Au3Ag3Sn2 (Pmm2) / DFT (PBEsol) / density of states N(E) averaged over approximately E$_{F}$ ± 0.2 eV 0.309 states/eV per atom
delta′-Ti$_{2}$N, +3% biaxial strain in the (001) plane / DFT (PBEsol) / density of states N(E) averaged over approximately E$_{F}$ ± 0.2 eV 0.521 states/eV per atom
ordered CGe$_{0.5}$Si$_{2.5}$ (Cmm2, #35) / DFT (r2SCAN) / density of states N(E) averaged over approximately E$_{F}$ ± 0.2 eV 0.065 states/eV per atom
RuMo (P-6m2, #187), -1% uniaxial strain along [11-20] / DFT (r2SCAN) / density of states N(E) averaged over approximately E$_{F}$ ± 0.2 eV 0.812 states/eV per atom / ⟨v$_{F}$⟩ 5.396 10⁵ m/s